Computed values

VZnLiO4 in #146; r²SCAN+U; net moment: 0.00 μB/atom
Cr2P2O7 in C2/c; r²SCAN+U; largest atomic moment: 3.07 μB; magnetisation: 0.00 T; lead of parallel spins over the best other order: -8 meV per magnetic atom